Computed values

Within DFT-HSE06, Taᵢ in zinc-blende ZnS (space group F-43m, No. 216) is found to have a closest tantalum–sulfur distance, charge state +5 of 2.27 Å, a closest tantalum–sulfur distance, charge state +3 of 2.53 Å, a closest tantalum–sulfur distance, charge state +2 of 2.64 Å, a closest tantalum–zinc distance, charge state +1 of 2.47 Å and a closest tantalum–sulfur distance, charge state -1 of 2.40 Å. SiHCl₂ adsorbed on Cl-precovered (9.2 nm⁻²) Si-terminated TaSi₂(10-12) (slab cell with a surface area of 1.53 nm²) was studied in r2SCAN+rVV10//rev-vdW-DF2 (remark: the same calculation in rev-vdW-DF2 missed its lab check on clean surfaces; the surface itself rearranges; the layer rearranges into a higher form than its reference, and a lower one may exist; an adsorbed state may be short-lived; the layer has a lower arrangement that the search missed; may include a further rebuilding of the surface; the layer is metastable), where its ΔE_form with HCl, SiH₄ and H₂ gases as the energy reference equals -0.96 eV and its adsorption energy penalty vs. the clean surface (positive = weaker binding) equals 1.61 eV. H adatom on Si-terminated RhSi(011) (MnP type, b < a < c setting) with 20.2 Rh nm⁻² preadsorbed (slab cell with a surface area of 1.58 nm²) was studied in RPBE//rev-vdW-DF2 (remark: the same calculation in rev-vdW-DF2 missed its lab check on clean surfaces), where its energy of formation from H₂(g) equals -0.39 eV and its adsorption energy penalty vs. the clean surface (positive = weaker binding) equals -0.17 eV. The reaction Ge-Se + H2S → Ge-SH + H-Se of one molecule with one Ge-Se bond in amorphous GeSe2 (at one 2.39 Å bond picked as typical, with the attacked Ge bonded to 4 Se, and the leaving Se to 1 Se and 1 Ge at an angle of 102° to the bond) was studied in rev-vdW-DF2 on r2SCAN+rVV10 geometries (remark: barely checked against measurements; a learned potential made the glass; probably about 0.2 eV too low, to judge by coupled cluster on molecules; the highest of 3 saddles), where its activation energy relative to the molecule's lowest-energy state next to the bond equals 0.56 eV.